r2SCAN+rVV10 run on PtLa2Te (P6_3/mmc, #194) finished: Vzz at the La nucleus = -8.26 ×10²¹ V/m², EFG asymmetry (La) = 0.00, unsigned quadrupole coupling constant (QCC) of La = 41.1 MHz, La NQR frequency ν_NQR (highest line) = 8.82 MHz, Vzz at the Te nucleus = 5.11 ×10²¹ V/m², EFG asymmetry (Te) = 0.00
r2SCAN+U run on Co2FrF6 (Imma, #74) finished: Vzz at the Fr nucleus = -2.80 ×10²¹ V/m², EFG asymmetry (Fr) = 0.57
r2SCAN+rVV10 run on KCuThSe3 (Cmcm) finished: Vzz at the K nucleus = 0.40 ×10²¹ V/m², EFG asymmetry (K) = 0.00, unsigned quadrupole coupling constant (QCC) of K = 0.589 MHz, K NQR frequency ν_NQR (highest line) = 0.295 MHz, Vzz at the Cu nucleus = -0.35 ×10²¹ V/m², EFG asymmetry (Cu) = 0.60
r2SCAN+rVV10 run on UCd2Tl3Te6 (C2/m, #12) finished: Vzz at the Cd nucleus = -1.37 ×10²¹ V/m², EFG asymmetry (Cd) = 0.30
r2SCAN+U run on Cr2CuAgO4 (P-6m2, #187) finished: Vzz at the Ag nucleus = -17.3 ×10²¹ V/m², EFG asymmetry (Ag) = 0.00, Vzz at the Cu nucleus = -8.02 ×10²¹ V/m², EFG asymmetry (Cu) = 0.00, unsigned quadrupole coupling constant (QCC) of Cu = 42.6 MHz, Cu NQR frequency ν_NQR (highest line) = 21.3 MHz
DFT-r2SCAN run on Bi3In3Zr10 (P-62m, #189) finished: Vzz at the In nucleus = 10.6 ×10²¹ V/m², EFG asymmetry (In) = 0.75, unsigned quadrupole coupling constant (QCC) of In = 198 MHz, In NQR frequency ν_NQR (highest line) = 31.5 MHz, Vzz at the Bi nucleus = -23.7 ×10²¹ V/m², EFG asymmetry (Bi) = 0.85
DFT-r2SCAN run on YCoAl4 (Pmma) finished: Vzz at the Y nucleus = 5.22 ×10²¹ V/m², EFG asymmetry (Y) = 0.53, Vzz at the Co nucleus = -2.14 ×10²¹ V/m², EFG asymmetry (Co) = 0.29, unsigned quadrupole coupling constant (QCC) of Co = 21.7 MHz, Co NQR frequency ν_NQR (highest line) = 4.61 MHz
r2SCAN+rVV10 run on C8H10MnN4O6 (P2_1/c, #14) finished: Vzz at the Mn nucleus = 3.18 ×10²¹ V/m², EFG asymmetry (Mn) = 0.58, unsigned quadrupole coupling constant (QCC) of Mn = 25.4 MHz, Mn NQR frequency ν_NQR (highest line) = 7.19 MHz
DFT-r2SCAN run on AlNi3Sc2 (P6_3/mmc, #194) finished: Vzz at the Sc nucleus = 0.60 ×10²¹ V/m², EFG asymmetry (Sc) = 0.00, unsigned quadrupole coupling constant (QCC) of Sc = 3.17 MHz, Sc NQR frequency ν_NQR (highest line) = 0.680 MHz, Vzz at the Ni nucleus = -1.84 ×10²¹ V/m², EFG asymmetry (Ni) = 0.02
DFT-r2SCAN run on AuSbAs2 (C2/m) finished: Vzz at the Sb nucleus = -13.4 ×10²¹ V/m², EFG asymmetry (Sb) = 0.27, unsigned quadrupole coupling constant (QCC) of Sb = 175 MHz, Sb NQR frequency ν_NQR (highest line) = 51.9 MHz, Vzz at the As nucleus = 6.04 ×10²¹ V/m², EFG asymmetry (As) = 0.57
r2SCAN+rVV10 run on Na3Bi3PaTe8 (R-3m) finished: Vzz at the Na nucleus = -0.085 ×10²¹ V/m², EFG asymmetry (Na) = 0.13, unsigned quadrupole coupling constant (QCC) of Na = 0.213 MHz, Na NQR frequency ν_NQR (highest line) = 0.107 MHz, Vzz at the Bi nucleus = 6.49 ×10²¹ V/m², EFG asymmetry (Bi) = 0.72
DFT-r2SCAN run on GaNiNd3Se7 (P6_3, #173) finished: Vzz at the Ni nucleus = 1.09 ×10²¹ V/m², EFG asymmetry (Ni) = 0.01, unsigned quadrupole coupling constant (QCC) of Ni = 4.27 MHz, Ni NQR frequency ν_NQR (highest line) = 2.14 MHz, Vzz at the Ga nucleus = 0.96 ×10²¹ V/m², EFG asymmetry (Ga) = 0.00
DFT-r2SCAN run on Ir6RuMg (P4/mmm, #123) finished: Vzz at the Mg nucleus = 0.30 ×10²¹ V/m², EFG asymmetry (Mg) = 0.00, unsigned quadrupole coupling constant (QCC) of Mg = 1.46 MHz, Mg NQR frequency ν_NQR (highest line) = 0.439 MHz, Vzz at the Ru nucleus = -0.77 ×10²¹ V/m², EFG asymmetry (Ru) = 0.00
DFT-r2SCAN run on TlCm3O6 (Cmc2_1, #36) finished: Vzz at the Tl nucleus = -24.8 ×10²¹ V/m², EFG asymmetry (Tl) = 0.38
r2SCAN+rVV10 run on Tl3Br7Cl (Cm, #8) finished: Vzz at the Cl nucleus = -3.63 ×10²¹ V/m², EFG asymmetry (Cl) = 0.91, unsigned quadrupole coupling constant (QCC) of Cl = 7.16 MHz, Cl NQR frequency ν_NQR (highest line) = 4.05 MHz
DFT-r2SCAN run on ZnMnPa2O8 (C2) finished: Vzz at the Zn nucleus = -4.75 ×10²¹ V/m², EFG asymmetry (Zn) = 0.05, unsigned quadrupole coupling constant (QCC) of Zn = 14.0 MHz, Zn NQR frequency ν_NQR (highest line) = 4.20 MHz, Vzz at the Mn nucleus = -2.22 ×10²¹ V/m², EFG asymmetry (Mn) = 0.37
DFT-r2SCAN run on Ta6NbGa (Pm-3) finished: Vzz at the Ta nucleus = -23.4 ×10²¹ V/m², EFG asymmetry (Ta) = 0.61, unsigned quadrupole coupling constant (QCC) of Ta = 1790 MHz, Ta NQR frequency ν_NQR (highest line) = 369 MHz, Vzz at the Nb nucleus = 0.00 ×10²¹ V/m², Vzz at the Ga nucleus = 0.00 ×10²¹ V/m²
r2SCAN+rVV10 run on HfCu2Te3 (P2_1/m, #11) finished: Vzz at the Hf nucleus = -3.98 ×10²¹ V/m², EFG asymmetry (Hf) = 0.42, unsigned quadrupole coupling constant (QCC) of Hf = 325 MHz, Hf NQR frequency ν_NQR (highest line) = 68.3 MHz
DFT-r2SCAN run on Al10Fe2Sr (Cmcm, #63) finished: Vzz at the Sr nucleus = -0.80 ×10²¹ V/m², EFG asymmetry (Sr) = 0.65, unsigned quadrupole coupling constant (QCC) of Sr = 5.88 MHz, Sr NQR frequency ν_NQR (highest line) = 0.946 MHz, Vzz at the Fe nucleus = -2.28 ×10²¹ V/m², EFG asymmetry (Fe) = 0.96
DFT-r2SCAN run on TiFeB3 (Cmcm) finished: Vzz at the Ti nucleus = -1.59 ×10²¹ V/m², EFG asymmetry (Ti) = 0.63, unsigned quadrupole coupling constant (QCC) of Ti = 9.47 MHz, Ti NQR frequency ν_NQR (highest line) = 1.94 MHz, Vzz at the Fe nucleus = -5.35 ×10²¹ V/m², EFG asymmetry (Fe) = 0.27
DFT-r2SCAN run on OsRb2Cs3O6 (C2/m, #12) finished: Vzz at the Rb nucleus = 10.3 ×10²¹ V/m², EFG asymmetry (Rb) = 0.10, unsigned quadrupole coupling constant (QCC) of Rb = 33.2 MHz, Rb NQR frequency ν_NQR (highest line) = 16.6 MHz
DFT-r2SCAN run on YP2O7 (Pa-3, #205) finished: Vzz at the Y nucleus = 1.00 ×10²¹ V/m², EFG asymmetry (Y) = 0.00, Vzz at the P nucleus = 5.75 ×10²¹ V/m², EFG asymmetry (P) = 0.00
DFT-r2SCAN run on Fe5VTa2B2 (P4/mbm, #127) finished: Vzz at the Ta nucleus = 10.3 ×10²¹ V/m², EFG asymmetry (Ta) = 0.18, unsigned quadrupole coupling constant (QCC) of Ta = 790 MHz, Ta NQR frequency ν_NQR (highest line) = 169 MHz, Vzz at the V nucleus = -0.96 ×10²¹ V/m², EFG asymmetry (V) = 0.00
DFT-r2SCAN run on Rh2WIn (P4/mmm) finished: Vzz at the Rh nucleus = 2.91 ×10²¹ V/m², EFG asymmetry (Rh) = 0.00, Vzz at the W nucleus = 6.56 ×10²¹ V/m², EFG asymmetry (W) = 0.00, Vzz at the In nucleus = -4.67 ×10²¹ V/m², EFG asymmetry (In) = 0.00